First-principles data

PBE+D3(BJ) gives Al2GaIn3N6 (Cm) a hole effective mass (harmonic mean over directions) of 0.395 m_e and an E_mix (ref. InGaN2 and InAlN2, both Cm) of -5.407 meV per atom.
revTPSS predicts that Cd2IP (P3m1) (remark: doubtful: the gap is so narrow that the bands may be inverted) has an average electron effective mass of 0.09 m_e.
DFT-PBEsol predicts that GeSi (Pmma) has a lattice parameter a of 3.927 Å, a unit-cell parameter b of 3.936 Å and a c-axis lattice parameter of 5.548 Å.
DFT (LDA) predicts that CNTi2 (P4/mmm) has a density of states N(E) averaged over approximately EF ± 0.2 eV of 0.311 states/eV per atom and a mean carrier speed at the Fermi energy of 6.035 10⁵ m/s.
DFT-PBE gives the (001) surface of CrB-type CaSi (Cmcm) (7.8 Å film) an average nearest-neighbor distance of 2.749 Å, a height difference between the highest and lowest nuclei in the film of 6.250 Å and a min. internuclear distance of 2.375 Å.
DFT (LDA) gives a (0 1 0) slab of α-vanadium pentoxide (Pmmn) (11.5 Å thick film) an ionization energy of 6.87 eV.
DFT-PBE predicts that BrMg2P (R3m) has a lattice parameter a of 4.280 Å, a c-axis lattice parameter of 21.44 Å, a density of 2.336 g/cm3, an average nearest-neighbor distance of 2.508 Å and a min. internuclear distance of 2.389 Å.
DFT-PBEsol predicts that a (0001)-oriented film of tellurium (approximately 12 Å thick) has a lattice parameter a of 4.317 Å, a unit-cell parameter b of 7.478 Å, an average nearest-neighbor distance of 3.048 Å and a thickness d from the bottommost to the topmost atom of 9.525 Å.